First-principles data

| Formula | System | Theory | Remark | Result |
|---|---|---|---|---|
| clean Mo(110) | reaction HfCl4 → HfCl3* + Cl* at a full inhibitor layer of butylphosphonic acid (bound by BuPO3H2 → PC4H10O3* + ½ H2; 5.9 per nm²), less one molecule per cell,, surface cell area 1.54 nm² | optB88-vdW//r²SCAN+rVV10 | not checked against measurements; the reference layer relaxed to a lower form | E(adsorbed products) − E(separated reactants) 1.21 eV |
| H-transfer step from adsorbed CH₂C(O)CHC(CH₂)O to the Ru(0001) surface, CH₂C(O)CHC(CH₂)O* → CH₂C(O)CHC(CH)O* + H* | - | optB88-vdW//rev-vdW-DF2 | not checked against measurements | surface reaction energy ΔE, each adsorbate in its own cell 0.56 eV |